| compound | symmetry | case | method | result |
|---|---|---|---|---|
| Ba2SrSeO6 | Fm-3m, cubic | - | r2SCAN+rVV10 | calculated energy band gap 3.5 eV |
| Hg2Ge2As3P | C2, monoclinic | (201) surface | r²SCAN | surface formation energy 0.5 J/m² |
| CAsON2S2F5 | P21/c, monoclinic | - | r²SCAN | calculated direct gap Eg^dir 3.07 eV |
| ScNi2Si2 | I4/mmm | temperature: 1600 | PET-MAD, by classical dynamics | average coefficient of linear thermal expansion between 300 K and 1600 K from MD simulations using a universal machine-learning potential 14.2 ppm/K |